Calculated properties

Crystal & Space group & Functional & Enthalpy of formation [eV per atom] \\
\hline
Ba4Cd4SiGe3 & I4mm & SevenNet-0 (machine-learned potential) & -0.5 \\
ordered Cs$_{0.5}$Rb$_{0.25}$K$_{0.25}$H & P4/mmm & hybrid DFT (HSE06) & -0.2 \\
TiRu2RhAl2 & P4mm & hybrid DFT (HSE06) & -1.1 \\
SnInNiPd & F$\bar{4}$3m & DFT (PBEsol) & -0.3 \\